Calculated properties

- NaAlTe2 (I-42d), wavelength: 1550: at 1550 nm, r2SCAN carried to HSE06's gap by Miller's rule maximum phase-matched d_eff at 1550 nm 0.00 pm/V, phase-matched second-harmonic figure of merit d_eff²/n³ at a fundamental wavelength of 1550 nm 0.00 pm²/V², d_powder(1550 nm) 14.24 pm/V, NLO coefficient d at 1550 nm for parallel fundamental and second-harmonic polarizations in the optimum orientation 19.46 pm/V
- Y2Ti3O9 (Cc), wavelength: 1550: at 1550 nm, r2SCAN carried to HSE06's gap by Miller's rule maximum phase-matched d_eff at 1550 nm 0.94 pm/V, phase-matched second-harmonic figure of merit d_eff²/n³ at a fundamental wavelength of 1550 nm 0.09 pm²/V², d_powder(1550 nm) 4.50 pm/V, d_max at 1550 nm for E(2ω) ∥ E(ω) 9.17 pm/V